gamma-cobalt orthosilicate, without spin polarization
functional: DFT (PBEsol)
density of states N(E) averaged over approximately EF ± 0.4 eV: 0.946 states/eV per atom
ΔE vs. the FM-initialized calculation: 746.0 meV per Co atom